## NaScAg2Cl6 (R3)
optPBE-vdW results
remark: doubtful
calculated band gap: 3.03 eV